DFT results

Calculations on NaTiO2 (C2/m) with r²SCAN+U yield a B/G ratio of 1.66, a speed of longitudinal sound waves of 7.29 km/s, a transverse elastic wave velocity v_t of 4.21 km/s, a mean sound speed of 4.68 km/s, a Debye temperature θ_D of 625 K and a κ_min of 1.8 W/(m K).

Calculations on RhIrGe2 (Pmn2_1) with r²SCAN (remark: metallic, and in good metals electrons carry most of the heat) yield a B/G ratio of 2.66, a speed of longitudinal sound waves of 4.72 km/s, a transverse elastic wave velocity v_t of 2.36 km/s, a mean sound speed of 2.65 km/s, a Debye temperature θ_D of 317 K and a κ_min of 0.85 W/(m K).

Calculations on Mg3Zn2Ga (P4/mmm) with r²SCAN (remark: metallic, and in good metals electrons carry most of the heat) yield a B/G ratio of 2.57, a speed of longitudinal sound waves of 4.48 km/s, a transverse elastic wave velocity v_t of 2.27 km/s, a mean sound speed of 2.54 km/s, a Debye temperature θ_D of 290 K and a κ_min of 0.74 W/(m K).

Calculations on Ti2CrCo (P4/mmm) with r²SCAN (remark: metallic, and in good metals electrons carry most of the heat) yield a B/G ratio of 1.58, a speed of longitudinal sound waves of 6.52 km/s, a transverse elastic wave velocity v_t of 3.81 km/s, a mean sound speed of 4.23 km/s, a Debye temperature θ_D of 525 K and a κ_min of 1.4 W/(m K).

Calculations on Ti2Ni3Pt3 (Pmmm) with r²SCAN (remark: metallic, and in good metals electrons carry most of the heat) yield a B/G ratio of 2.03, a speed of longitudinal sound waves of 5.40 km/s, a transverse elastic wave velocity v_t of 2.94 km/s, a mean sound speed of 3.28 km/s, a Debye temperature θ_D of 413 K and a κ_min of 1.1 W/(m K).

Calculations on Sc3RhIn3Sn2 (P-62m) with r²SCAN (remark: metallic, and in good metals electrons carry most of the heat) yield a B/G ratio of 1.85, a speed of longitudinal sound waves of 4.52 km/s, a transverse elastic wave velocity v_t of 2.53 km/s, a mean sound speed of 2.82 km/s, a Debye temperature θ_D of 300 K and a κ_min of 0.68 W/(m K).

With r²SCAN, we obtain for Pd9Au2Sn (P4/mmm) (remark: metallic, and in good metals electrons carry most of the heat) a B/G ratio of 3.87, a speed of longitudinal sound waves of 4.25 km/s, a transverse elastic wave velocity v_t of 1.86 km/s, a mean sound speed of 2.10 km/s, a Debye temperature θ_D of 250 K and a κ_min of 0.71 W/(m K).

With r²SCAN, we obtain for Zn2Sn3O8 (C2/m) a B/G ratio of 2.54, a speed of longitudinal sound waves of 5.74 km/s, a transverse elastic wave velocity v_t of 2.92 km/s, a mean sound speed of 3.27 km/s, a Debye temperature θ_D of 422 K and a κ_min of 1.2 W/(m K).

With r²SCAN, we obtain for Hf6GaSn2 (P-62m) (remark: metallic, and in good metals electrons carry most of the heat) a B/G ratio of 1.77, a speed of longitudinal sound waves of 4.28 km/s, a transverse elastic wave velocity v_t of 2.43 km/s, a mean sound speed of 2.70 km/s, a Debye temperature θ_D of 290 K and a κ_min of 0.66 W/(m K).

With r²SCAN, we obtain for Ce2ReC2 (Pnma) (remark: metallic, and in good metals electrons carry most of the heat) a B/G ratio of 1.78, a speed of longitudinal sound waves of 4.49 km/s, a transverse elastic wave velocity v_t of 2.55 km/s, a mean sound speed of 2.83 km/s, a Debye temperature θ_D of 325 K and a κ_min of 0.79 W/(m K).

With r²SCAN+rVV10, we obtain for Bi3Te4 (Cmmm) (remark: metallic, and in good metals electrons carry most of the heat) a B/G ratio of 2.67, a speed of longitudinal sound waves of 2.77 km/s, a transverse elastic wave velocity v_t of 1.38 km/s, a mean sound speed of 1.55 km/s, a Debye temperature θ_D of 140 K and a κ_min of 0.28 W/(m K).

Calculations on CaYRh4 (F-43m) with r²SCAN (remark: metallic, and in good metals electrons carry most of the heat) yield a B/G ratio of 2.47, a speed of longitudinal sound waves of 5.25 km/s, a transverse elastic wave velocity v_t of 2.69 km/s, a mean sound speed of 3.02 km/s, a Debye temperature θ_D of 346 K and a κ_min of 0.88 W/(m K).

With r²SCAN, we obtain for Ba3Au4In4 (Immm) (remark: metallic, and in good metals electrons carry most of the heat) a B/G ratio of 2.48, a speed of longitudinal sound waves of 2.91 km/s, a transverse elastic wave velocity v_t of 1.49 km/s, a mean sound speed of 1.67 km/s, a Debye temperature θ_D of 165 K and a κ_min of 0.36 W/(m K).

With r²SCAN, we obtain for La2MgAg (P4/mmm) (remark: metallic, and in good metals electrons carry most of the heat) a B/G ratio of 2.49, a speed of longitudinal sound waves of 3.34 km/s, a transverse elastic wave velocity v_t of 1.71 km/s, a mean sound speed of 1.92 km/s, a Debye temperature θ_D of 185 K and a κ_min of 0.39 W/(m K).

With r²SCAN, we obtain for Ho2ZrS5 (Pnma) a B/G ratio of 1.88, a speed of longitudinal sound waves of 5.14 km/s, a transverse elastic wave velocity v_t of 2.87 km/s, a mean sound speed of 3.20 km/s, a Debye temperature θ_D of 350 K and a κ_min of 0.82 W/(m K).

Calculations on VCrRhPt (I-4m2) with r²SCAN (remark: metallic, and in good metals electrons carry most of the heat) yield a B/G ratio of 1.76, a speed of longitudinal sound waves of 5.42 km/s, a transverse elastic wave velocity v_t of 3.08 km/s, a mean sound speed of 3.43 km/s, a Debye temperature θ_D of 424 K and a κ_min of 1.1 W/(m K).